First-principles data

Crystal & Symmetry & Case & Theory & Remark & Specific surface energy [J/m^2] \\
\hline
(010) Al$_{2}$InSb$_{3}$ surface & Cc & 13.3 Å thick layer & DFT (r2SCAN) & - & 0.55 \\
(100) HfS$_{8}$Sn$_{2}$Zr surface & I$\bar{4}$m2 & 12.5 Å thick layer & r2SCAN+D3(BJ)-ATM & - & 0.43 \\
(11$\bar{2}$0) Cu$_{6}$TaTi$_{2}$ surface & P6/mmm & 10.9 Å thick layer & EAM (force field) & - & 1.67 \\
(100) CaF$_{6}$Ti surface & C2/m & 4.1 Å thick layer & hybrid DFT (HSE06) & - & 0.36 \\
(001) B19′ NiTi surface & - & 13.9 Å thick layer & DFT (r2SCAN) & - & 1.87 \\
(100) Al$_{5}$CoCu$_{3}$ surface & I$\bar{4}$m2 & 4.0 Å thick layer & hybrid DFT (HSE06) & doubtful: it includes the strain energy of another functional's geometry & 1.10 \\
(110) AlGaSb$_{2}$ surface & I$\bar{4}$2d & 17.4 Å thick layer & DFT (r2SCAN) & - & 0.62 \\
(010) AuLiP$_{2}$ surface & C2/m & 11.3 Å thick layer & DFT-LDA & doubtful: it includes the strain energy of another functional's geometry & 1.06 \\